bismuth oxychloride (BiOCl), 2D slab by HSE06@PBE → calculated min. direct gap 4.758 eV
rock-salt lithium bromide by HSE06 → calculated min. direct gap 5.999 eV; vs observed: band gap 7.95 eV (NaCl structure)